Computed values

We ran MACE-MPA-0 (machine-learned potential) on ScAgGa (P-62m) and found that its bulk modulus is 79 GPa.
We ran GAM on the TlMnAsI6 (11-20) surface (P312) (14.6 Å thick layer) and found that its electron affinity is 4.0 eV.
We ran PBEsol on VSnO4 (I4_1md) and found that its lowest optical phonon at the zone centre (negative if imaginary) is 122.6 cm⁻¹.
When a neutral Ag vacancy in YAgSnTe3 (P21/m) (24-atom cell, from the pure elements) is calculated with BLYP (remark: doubtful: it includes the strain energy of another functional's geometry), the formation energy is 0.3 eV.
When a neutral Te-on-S antisite in a sheet of In3Ga3STe5 (cell size N_atoms = 60) is calculated with PBEsol (remark: doubtful), the electron affinity is 3.9 eV.
When a Sr substitutional on Ca in CaPdBN (P4/nmm) (1 out of 16) is calculated with SOGGA (remark: doubtful: it includes the strain energy of another functional's geometry), the substitution energy is 0.3 eV.
When Fe substituting for Pt in Cs2PtH4 (P42/mnm) (1 in 4) is calculated with HSE06 (remark: doubtful: it includes the strain energy of another functional's geometry), the substitution energy is 3.0 eV.
We ran HSE06 on a Sb substitutional on Te (site 3 of 3) in a sheet of HfZr2Se3Te3 (1 out of 9) (remark: doubtful: it includes the strain energy of another functional's geometry) and found that its substitution energy is 1.7 eV.
When a neutral vacant Bi site in NaFe2BiO6 (R3) (cell size N_atoms = 40) is calculated with r2SCAN, the computed gap between filled and empty levels is 0.000 eV.
When a vanadium substitutional on Mo (site 4 of 5) in Ta2WMo5N8 (P3m1) (6.67% V doping) is calculated with PBEsol, the density of states within about 0.4 eV of the Fermi level is 0.355 states/eV per atom.
We ran PBEsol on a Pb substitutional on Mn in MnFe2Si (Fm-3m) (1 out of 8) and found that its lattice constant a is 5.579 Å, its mean distance from the doped site to its 8 nearest neighbours is 2.512 Å and its change in volume per atom is 3.273 %.
We ran PBEsol+SOC on a Nb substitutional on Sb in rhombohedral antimony telluride (R-3m) (1 out of 14) and found that its net spin moment of the cell is 1.91 μB, its largest spin moment on one atom is 1.108 μB and its largest orbital moment on one atom, in size is 0.074 μB.
When the (110) surface of Ta4Rh5In (P4/mmm) (6.1 Å film) is calculated with HSE12s, the computed band gap is 0.0 eV.
When the Cd5S3Te2 (11-20) surface (R3m) (6.4 Å thick layer) is calculated with optPBE-vdW, the electron affinity is 4.3 eV.
We ran HSE12s on a two-dimensional crystal of AgSeO3 (P-1) (1-layer slab) and found that its computed band gap is 1.0 eV.
When Co3CuAl4 (P2/m) is calculated with MACE-MPA-0 (machine-learned potential), the shear modulus (Hill average) is 80.04 GPa, the Young's modulus (Hill average) is 205.4 GPa, the Poisson's ratio (Hill average) is 0.283, the longitudinal speed of sound in a polycrystal is 6.676 km/s, the transverse speed of sound in a polycrystal is 3.672 km/s and the elastic Debye temperature is 529.6 K.